First-principles data

Ti0.7Si0.3O2/GaN was studied in dielectric-dependent PBE0 (remark: a learned potential made the glass), where its calculated energy gap of the insulator equals 5.904 eV.

Within dielectric-dependent PBE0, Mg0.9Ge0.1O0.67N0.29/Si (remark: a learned potential made the glass; this method failed its lab check) is found to have a calculated energy gap of the insulator of 3.728 eV.

Within dielectric-dependent PBE0, Al0.9Si0.1O1.55/SiGe (remark: a learned potential made the glass; this method failed its lab check) is found to have a calculated energy gap of the insulator of 7.500 eV.

Within dielectric-dependent PBE0, Ga2Ge2O7/1L WSe2 (remark: a learned potential made the glass; this method failed its lab check) is found to have a calculated energy gap of the insulator of 5.701 eV.

Sc0.9Y0.1O1.5/GaN was studied in dielectric-dependent PBE0 (remark: a learned potential made the glass), where its calculated energy gap of the insulator equals 5.959 eV.

Within dielectric-dependent PBE0, Ta0.8Hf0.2O2.4/1L WSe2 (remark: a learned potential made the glass; this method failed its lab check) is found to have a calculated energy gap of the insulator of 5.756 eV.

Tb0.8Si0.2O1.6/SiGe was studied in dielectric-dependent PBE0 (remark: a learned potential made the glass; this method failed its lab check; 4f levels left out), where its calculated energy gap of the insulator equals 6.042 eV.

Within dielectric-dependent PBE0, amorphous Hf0.9Si0.1O2 on 4H-SiC (remark: a learned potential made the glass) is found to have a calculated energy gap of the insulator of 6.477 eV.

amorphous Al0.9B0.1O1.5 on Si was studied in dielectric-dependent PBE0 (remark: a learned potential made the glass; this method failed its lab check), where its calculated energy gap of the insulator equals 7.367 eV.

Within dielectric-dependent PBE0, Al2O3/GaSb (remark: a learned potential made the glass; this method failed its lab check) is found to have a calculated energy gap of the insulator of 7.250 eV.

Mg0.6Ba0.4O/Si was studied in dielectric-dependent PBE0 (remark: a learned potential made the glass; this method failed its lab check), where its calculated energy gap of the insulator equals 4.898 eV.

Within dielectric-dependent PBE0, Ga0.7Zr0.3O1.65/Si (remark: a learned potential made the glass; this method failed its lab check) is found to have a calculated energy gap of the insulator of 5.302 eV.

Within dielectric-dependent PBE0, Sn0.8Al0.2O1.9/Si3Ge (remark: a learned potential made the glass; this method failed its lab check) is found to have a calculated energy gap of the insulator of 3.453 eV.

Sc2O3/Si was studied in dielectric-dependent PBE0 (remark: a learned potential made the glass; this method failed its lab check), where its calculated energy gap of the insulator equals 5.777 eV.

Y0.7Si0.3O1.41N0.16/SiGe3 was studied in dielectric-dependent PBE0 (remark: a learned potential made the glass; this method failed its lab check), where its calculated energy gap of the insulator equals 5.708 eV.

Within dielectric-dependent PBE0, amorphous Lu0.6Y0.4O1.5 on GaN (remark: a learned potential made the glass) is found to have a calculated energy gap of the insulator of 5.684 eV.

Within dielectric-dependent PBE0, Al2Mg2O5/Ga2AsP (remark: a learned potential made the glass; this method failed its lab check) is found to have a calculated energy gap of the insulator of 6.592 eV.

Ta0.6Nb0.4O2.5/4H-SiC was studied in dielectric-dependent PBE0 (remark: a learned potential made the glass), where its calculated energy gap of the insulator equals 5.425 eV.

Al0.7Nb0.3O1.8/1L WS2 was studied in dielectric-dependent PBE0 (remark: a learned potential made the glass; this method failed its lab check), where its calculated energy gap of the insulator equals 5.992 eV.

Zn0.8Ti0.2O1.2/GaN was studied in dielectric-dependent PBE0 (remark: a learned potential made the glass), where its calculated energy gap of the insulator equals 3.963 eV.

Er0.7Zn0.3O1.35/Si was studied in dielectric-dependent PBE0 (remark: a learned potential made the glass; this method failed its lab check; 4f levels left out), where its calculated energy gap of the insulator equals 4.848 eV.

Within dielectric-dependent PBE0, Si0.8Hf0.2O2/InAs (remark: a learned potential made the glass; this method failed its lab check) is found to have a calculated energy gap of the insulator of 8.956 eV.

Within dielectric-dependent PBE0, amorphous Ga0.8Ho0.2O1.5 on GaN (remark: a learned potential made the glass; 4f levels left out) is found to have a calculated energy gap of the insulator of 5.074 eV.

amorphous Zr0.6Be0.4O1.6 on 4H-SiC was studied in dielectric-dependent PBE0 (remark: a learned potential made the glass), where its calculated energy gap of the insulator equals 6.021 eV.